SevenNet-0 (machine-learned potential) predicts that orthorhombic K2TlBr3(010) in Immm (9.8 Å film) has a surface formation energy of 0.1 J/m². PET-OMat-S (machine-learned potential) gives hexagonal Y3NiGa3Si2(10-10) in P-62m (17.6 Å film) a surface formation energy of 1.0 J/m². DFT (PBEsol) predicts that tetragonal Y3Ru2Zn(110) in P4/mmm (7.2 Å film) has a surface formation energy of 1.5 J/m². PET-OMAD-S (machine-learned potential) predicts that monoclinic Sb3Te2Se2(110) in C2/m (12.2 Å film) has a surface formation energy of 0.3 J/m². DFT (PBEsol) predicts that monoclinic Sr5Zn2(100) in C2/c (9.1 Å film) has a surface formation energy of 0.5 J/m². MACE-MPA-0 (machine-learned potential) predicts that hexagonal CoIn6Bi2(10-10) in P-62m (6.9 Å film) has a surface formation energy of 0.3 J/m². DFT-LDA gives orthorhombic Nb8Ir(010) in Fmmm (9.7 Å film) (remark: doubtful: it includes the strain energy of another functional's geometry) a surface formation energy of 3.3 J/m². DFT (PBEsol) predicts that inverse trirutile WV2O6(001) (12.9 Å film) has a surface formation energy of 1.3 J/m².